First-principles data

When sulfur substituting for bromine (SBr) in SrHBr (space group No. 129) (1 in 16) is calculated with PET-OMat-S (machine-learned potential), the energy of substitution is 1.1 eV.

When niobium substituting for titanium (NbTi) (site 1 of 3) in HfTi₃O₈ (space group No. 8) (1 in 9) is calculated with SevenNet-l3i5+D3(BJ) (machine-learned potential), the energy of substitution is 1.5 eV.

We ran rVV10 on scandium substituting for molybdenum (ScMo) in WMoSTe₃ (space group No. 156) (1 in 4) and found that its energy of substitution is -0.4 eV.

We ran DFT-LDA on lead substituting for silver (PbAg) in Ag₂ClBr (space group No. 166) (1 in 14) and found that its energy of substitution is 0.1 eV.

When arsenic substituting for phosphorus (AsP) in Ba₃Zn₃P₂TeO₁₄ (space group No. 150) (1 in 4) is calculated with DFT (PBE), the energy of substitution is 4.0 eV.

We ran DFT (PBEsol) on silicon substituting for gallium (SiGa) (site 1 of 5) in InGa₅N₆ (space group No. 156) (1 in 15) and found that its energy of substitution is -0.3 eV.

We ran SCAN on boron substituting for germanium (BGe) (4-fold site) in Ge₅SiN₈ (space group No. 166) (1 in 10) (remark: doubtful: it includes the strain energy of another functional's geometry) and found that its energy of substitution is 2.1 eV.

When nitrogen substituting for hydrogen (NH) in tetragonal ZrH₂ (1 in 32) is calculated with DFT (r2SCAN), the energy of substitution is -1.5 eV.